{"compound": "SrOsCl6", "space_group": "R-3m", "method": "r2SCAN+rVV10", "electron effective mass m* [m0]": 5.60}